Simulation summary

| Formula | Symmetry | Case | Theory | Remark | Average volume per atom [A^3/atom] |
|---|---|---|---|---|---|
| HgZnSe2 | Cm | at 4 GPa | PET-MAD-S 1.6 (machine-learned potential) | - | 24.3 |
| hydrogen | No. 139 | under 1 GPa | rVV10 | doubtful: two programs disagree under rVV10 | 8.3 |